Calculated properties

r2SCAN with HSE06 band edges run on ordered In₀.₂₅Al₀.₇₅P in #215, Ge substituting for Al, an ordered alloy (remark: a further charge may be stable; this method missed its lab check) finished: highest stable charge = 1 e, lowest stable charge = 0.00 e
DFT-HSE06 run on antimonselite (Sb₂Se₃), Ni interstitial (remark: a lower state may be missing; a further charge may be stable; a charge may not be stable; this method missed its lab check) finished: highest stable charge = 3 e
DFT-HSE06 run on ordered Hf₀.₅Zr₀.₅O₂ in #65, Co substituting for Hf (remark: a charge may not be stable; the carriers may be the host's own; this method missed its lab check) finished: highest stable charge = 3 e
r2SCAN+rVV10 with HSE06 band edges run on cristobalite-like GeSe₂ in #122, Pd substituting for Ge finished: highest stable charge = 1 e
DD-RSH-CAM run on MgAl₂O₄ spinel in #227, Ta interstitial (remark: a lower state may be missing; this method missed its lab check) finished: highest stable charge = 5 e
r2SCAN with HSE06 band edges run on ordered Mg₀.₂₅Zn₀.₇₅Se in #215, C substituting for Zn, an ordered alloy finished: highest stable charge = 2 e
DFT-HSE06 run on Al2SbAs in P-4m2, Se on Sb's site, an ordered alloy (remark: this method missed its lab check) finished: highest stable charge = 1 e, lowest stable charge = 0.00 e
DD-RSH-CAM run on zinc-blende CdTe in F-43m, Hf on Cd's site finished: highest stable charge = 2 e, lowest stable charge = 0.00 e
DFT-HSE06 run on Cu₂O in #224, Sc substituting for Cu (remark: a further charge may be stable) finished: highest stable charge = 2 e, lowest stable charge = 0.00 e
DFT-HSE06 run on alpha-Ga₂O₃ in #167, Ir substituting for Ga finished: highest stable charge = 3 e, lowest stable charge = 0.00 e
DD-RSH-CAM run on Zn2SnO4 in P4122, Al on Sn's site (remark: this method missed its lab check) finished: highest stable charge = 1 e, lowest stable charge = -1 e
r2SCAN+rVV10 with HSE06 band edges run on ordered GeSe₀.₇₅S₀.₂₅ in #2, Co interstitial, an ordered alloy (remark: a lower state may be missing; a further charge may be stable; a charge may not be stable) finished: highest stable charge = 2 e